Q: What does HSE12s give for WRu$_4$ in I4/m, tetragonal?
A: The density of states within about 0.2 eV of the Fermi level is 0.744 states/eV per atom, the shear modulus (Hill average) is 182.4 GPa, the Young's modulus (Hill average) is 467.8 GPa, the elastic constant C11 is 568.0 GPa, the elastic constant C12 is 245.8 GPa and the elastic constant C13 is 271.9 GPa.

Task: estimate the PBEsol result for VW in R$\bar{3}$m, rhombohedral.
Answer: density of states within about 0.2 eV of the Fermi level 1.070 states/eV per atom, mean Fermi velocity 4.710 10⁵ m/s and energy relative to the Cmmm structure 383.7 meV/atom

Q: What does HSE06 give for Zn2SeTe in Pmmn?
A: The density of states within about 0.2 eV of the Fermi level is 0.133 states/eV per atom.

Q: What does PBEsol+D3(BJ) give for MgCdHg2Te4 in P4mm?
A: The density of states within about 0.2 eV of the Fermi level is 0.493 states/eV per atom.

Q: What does r²SCAN+rVV10 give for NiNb$_2$S$_4$Se$_2$ in C2/m, monoclinic?
A: The density of states within about 0.2 eV of the Fermi level is 0.174 states/eV per atom.

Q: What does rSCAN give for B2 TiRu in Pm-3m?
A: The density of states within about 0.2 eV of the Fermi level is 0.241 states/eV per atom and the mean Fermi velocity is 6.918 10⁵ m/s.

Task: estimate the r2SCAN result for VFe2Pd6 in Fmmm (remark: doubtful).
Answer: density of states within about 0.2 eV of the Fermi level 0.647 states/eV per atom, spin polarisation near the Fermi level -50.70 % and largest spin moment on one atom 3.385 μB

Task: estimate the vdW-DF2 result for Ta$_4$VW in C2/m, monoclinic (+2.25% [010]/[001] shear strain).
Answer: density of states within about 0.2 eV of the Fermi level 1.253 states/eV per atom

Task: estimate the PBEsol result for Hf$_3$Ta$_3$Si$_4$ in Amm2, orthorhombic ([100] axis strained uniaxially by -1%).
Answer: density of states within about 0.2 eV of the Fermi level 0.304 states/eV per atom, energy relative to the unstrained cell 1.053 meV/atom and uniaxial stress, positive in tension -1.908 GPa

Task: estimate the vdW-DF-cx result for AlMo5 in Cmmm (+1.5% biaxial strain in the (010) plane).
Answer: density of states within about 0.2 eV of the Fermi level 0.831 states/eV per atom

Q: What does HSEsol give for Ta$_2$Ge in I4/mcm, tetragonal?
A: The density of states within about 0.2 eV of the Fermi level is 0.426 states/eV per atom.

Task: estimate the HSE06 result for Fe$_4$CoPd$_3$ in P4/mmm, tetragonal.
Answer: density of states within about 0.2 eV of the Fermi level 0.363 states/eV per atom, spin polarisation near the Fermi level -46.37 % and largest spin moment on one atom 3.487 μB

Task: estimate the AM05 result for Ta$_4$V in I4/m, tetragonal.
Answer: density of states within about 0.2 eV of the Fermi level 1.458 states/eV per atom

Q: What does PBEsol give for Nb$_2$Ni$_2$Zn$_3$ in C2/m, monoclinic ([010] axis strained uniaxially by -1%)?
A: The density of states within about 0.2 eV of the Fermi level is 0.653 states/eV per atom, the energy relative to the unstrained cell is 0.581 meV/atom and the uniaxial stress, positive in tension is -1.194 GPa.

Q: What does HSE06 give for CrPt4Ni3 in I4/mmm?
A: The density of states within about 0.2 eV of the Fermi level is 0.394 states/eV per atom, the spin polarisation near the Fermi level is -43.55 % and the largest spin moment on one atom is 3.005 μB.

Task: estimate the r2SCAN result for Ti$_2$MoN$_3$ in Immm, orthorhombic.
Answer: density of states within about 0.2 eV of the Fermi level 0.416 states/eV per atom

Q: What does r2SCAN give for FePdAl$_2$ in P4/mmm, tetragonal (keeping the FeNiAl$_2$ lattice)?
A: The density of states within about 0.2 eV of the Fermi level is 0.204 states/eV per atom and the mean Fermi velocity is 6.499 10⁵ m/s.

Task: estimate the SCAN result for V2RhNi in P4/mmm.
Answer: density of states within about 0.2 eV of the Fermi level 1.088 states/eV per atom and mean Fermi velocity 3.352 10⁵ m/s

Q: What does r2SCAN give for VNbO$_4$ in I$\bar{4}$m2, tetragonal?
A: The density of states within about 0.2 eV of the Fermi level is 0.341 states/eV per atom, the spin polarisation near the Fermi level is 88.84 %, the largest spin moment on one atom is 1.812 μB and the energy relative to the P-421m structure is 62.66 meV/atom.

Task: estimate the LDA result for TiPtGe in P4/nmm, tetragonal ((001)-plane biaxial strain: +2.25%).
Answer: density of states within about 0.2 eV of the Fermi level 0.425 states/eV per atom

Task: estimate the r2SCAN result for PtCu$_3$ in P4/nmm, tetragonal ((001)-plane biaxial strain: -2.4%).
Answer: density of states within about 0.2 eV of the Fermi level 0.486 states/eV per atom and mean in-plane stress, positive in tension -2.936 GPa

Q: What does WC give for Al$_3$NAs$_2$ in Imm2, orthorhombic?
A: The density of states within about 0.2 eV of the Fermi level is 0.035 states/eV per atom.

Task: estimate the SOGGA11 result for RuPd3Ge4 in Pm.
Answer: density of states within about 0.2 eV of the Fermi level 0.358 states/eV per atom

Task: estimate the PBEsol result for Lu$_4$ScGa$_5$ in P4/mmm, tetragonal.
Answer: density of states within about 0.2 eV of the Fermi level 0.442 states/eV per atom